Computed values

Crystal & Symmetry & System & Theory & Remark & Formation energy from the elements [eV/atom] \\
\hline
Bi4TeSeS & No. 166 & (2+2) SL & HSE06+D3(BJ) & - & -0.28 \\
CdTlAu$_{2}$Sc$_{4}$ & P4/mmm, tetragonal & 2 + 2 superlattice & r2SCAN+SOC & - & -0.65 \\
ReTe$_{2}$ & P6$_{3}$/mmc, hexagonal & - & r2SCAN+rVV10 & - & 0.16 \\
Sr2CaMgCd2Sb2As2 & Cm & - & HSE06 & - & -0.88 \\
SnHg$_{2}$GeAs$_{2}$P$_{2}$ & C2, monoclinic & 1 + 1 superlattice & SG4 & - & 0.05 \\
SnPbCdZnK$_{2}$Rb$_{2}$ & Cm, monoclinic & 1 + 1 superlattice & LDA & doubtful: it includes the strain energy of another functional's geometry & -0.15 \\
Pb$_{2}$Co & I4/mcm, tetragonal & - & HSE06 & doubtful: it includes the strain energy of another functional's geometry & 0.52 \\
Sn$_{2}$AuPdCu$_{2}$ & I4mm, tetragonal & 1 + 1 superlattice & HSE06 & doubtful: it includes the strain energy of another functional's geometry & -0.23 \\
GaHg$_{3}$Sr$_{2}$Ba$_{2}$ & Pmm2, orthorhombic & 1 + 1 superlattice & PET-OMat-S (machine-learned potential) & - & -0.44 \\
LaCa$_{2}$GeN & P4/mmm, tetragonal & - & LAK & doubtful: it includes the strain energy of another functional's geometry & -0.99 \\
Co3Ga & I4/mmm & - & MACE-MPA-0 (machine-learned potential) & - & -0.10 \\
antiperovskite Sr3SnO & Pm-3m & - & r2SCAN & - & -1.71 \\
PtPdV & Pmmm, orthorhombic & 1 + 1 superlattice & vdW-DF3-opt2 & - & -0.44 \\
Ni$_{4}$Si & I4/m, tetragonal & - & PET-OMat-S (machine-learned potential) & - & -0.33 \\
In2AlGaSe6 & R3m & 1 + 1 superlattice & rev-vdW-DF2 & - & -0.58 \\
MoNi3 & Pm-3m & - & rev-vdW-DF2 & doubtful: it includes the strain energy of another functional's geometry & 0.09 \\